DFT results

DFT-PBEsol run on CsMgBi (P4/nmm, No. 129) finished: m_e* = 0.08 mₑ
LDA (VWN) run on CoPtAl2 (P4/mmm, No. 123) finished: density of states within about 0.2 eV of the Fermi energy = 0.471 states/eV per atom, average electron speed at the Fermi level = 4.938 10⁵ m/s, DOS spin polarization near E_F = -0.31 %, maximum spin magnetic moment on a single atom = 0.635 μ_B
DFT-PBEsol run on Cr2CN (P4/mmm, No. 123) (remark: not the ground state) finished: net magnetization = 0.76 μ_B/atom
PBE0 run on Ca3AsSb (Pm-3m, No. 221), -1.2% uniaxial strain along [110] finished: calculated E_gap = 1.62 eV
AM05 run on SrCaSn2O6 (Fm-3m) finished: calculated minimum direct band gap = 1.192 eV
MACE-MPA-0 (machine-learned potential) run on PtCu2 (I4/mmm) (remark: doubtful: it relaxed to a cell whose proportions differ from the given one's by over 8%) finished: volume = 13.4 A^3/atom
PBE+U run on HfZr3O8 (Cm, No. 8) finished: m_e* = 2.43 mₑ
DFT (LDA) run on Ga2Al2N3As (Cm, No. 8) finished: density of states within about 0.2 eV of the Fermi energy = 0.050 states/eV per atom